Simulation summary

Calculations on the reaction Si3H8 → SiH(SiH3)2* + H* (opening one of the surface's Si-Ge bonds) on Si0.5Ge0.5(100)-(2×1), with one H on each dimer atom (1.22 nm² cell) with r²SCAN+rVV10 (remark: one random arrangement of the alloy) yield a dTS(Si–Ge) of the bond formed in the reaction of 3.58 angstrom, a dTS(H–Si) of the bond formed in the reaction of 1.70 angstrom, a dTS(Si–H) of the bond cleaved in the reaction of 1.56 angstrom, a dTS(Ge–Si) of the bond cleaved in the reaction of 3.36 angstrom and a lower bound on the magnitude of the imaginary vibrational frequency at the transition state of 108 cm-1.